At the DFT-HSE06 level, the (100) monoclinic Ag2Al2SSe3 surface in C2 (film 5.4 angstroms in thickness) shows a surface energy of 0.75 J/m2. According to DFT (LDA), the (10-10) rhombohedral RhCoPt2 surface in R-3m (film 7.8 angstroms in thickness) (remark: doubtful: it includes the strain energy of another functional's geometry) has a surface energy of 2.82 J/m2. According to DFT-HSE06, the (100) surface of YCuBi2 in P4/nmm (4.5 Å film) (remark: doubtful: it includes the strain energy of another functional's geometry) has a surface energy of 0.55 J/m2. At the DFT-PBEsol level, the (11-20) rhombohedral BaPtGa2 surface in R-3m (film 4.3 angstroms in thickness) shows a surface energy of 0.83 J/m2. At the LDA+U level, the (100) monoclinic SrTiO3 surface in P21/m (film 16.1 angstroms in thickness) (remark: doubtful: it includes the strain energy of another functional's geometry) shows a surface energy of 1.11 J/m2. According to DFT-HSE06, the (010) monoclinic TlHfS2F surface in P21/m (film 12.7 angstroms in thickness) has a surface energy of 0.45 J/m2. According to DFT-PBEsol, the (110) orthorhombic MgZr3Pt2PdAl2 surface in Amm2 (film 3.5 angstroms in thickness) has a surface energy of 1.86 J/m2. According to DFT (LDA), the (11-20) rhombohedral InGa4As2Sb3 surface in R3m (film 8.5 angstroms in thickness) (remark: doubtful: it includes the strain energy of another functional's geometry) has a surface energy of 0.63 J/m2.